[r2SCAN] amorphous InGaZnO4 (cooled at 270 K/ps), O atom (bonded to 2 In and 2 Zn; 2.85 Å from the defect) at interstitial H (charge +1; as a hydroxyl; nearest metals Zn at 2.3 Å, In at 2.6 Å, Ga at 2.6 Å, Zn at 2.7 Å and In at 3.0 Å) (remark: not checked against measurements; a learned potential made the glass; without the cell's charged background, about 0.2 eV higher per unit of positive charge; with the core hole its sign may differ): initial-state O 1s core-level shift (CLS) from the mean O binding energy in the defect-free film = -0.27 eV, O 1s binding energy shift in the initial-state approximation, relative to the same atom without the defect = 0.18 eV